Computed values

When CrCu2Cs2S4 (P42/mcm, no. 132) is calculated with HSE06, the computed minimum direct band gap is 1.76 eV.
We ran r²SCAN+rVV10 on C12H16OSe2 (P-1, no. 2) and found that its computed minimum direct band gap is 3.09 eV.
We ran HSE06 on Fe2V3SbP6O24 (P1, no. 1) and found that its computed minimum direct band gap is 3.05 eV and its computed band gap in the presence of spin-orbit coupling is 3.04 eV.
We ran HSE06 on CaTeO4 (I41/a, no. 88) and found that its computed minimum direct band gap is 4.14 eV, its computed band gap in the presence of spin-orbit coupling is 4.14 eV and its computed SOC-corrected minimum direct gap is 4.14 eV.